Calculated properties

According to r²SCAN, Zn at the Σ3 [1-10] symmetric tilt grain boundary with (111) boundary plane in bcc Mo (solute in place of Mo, solute density per area 2.91 nm⁻²) has a minimum Zn-Mo internuclear distance of 2.45 Å, a Bader charge of the Zn solute of -0.46 e and an expansion normal to the boundary relative to the clean boundary of -0.12 Å.